Calculated properties

r²SCAN gives ScYN2 in P2/m a calculated Eg of 0.46 eV.
HSE06 predicts that ordered Ga0.5Al0.5P0.5Sb0.5 in Pmc21 has a calculated Eg of 0.93 eV.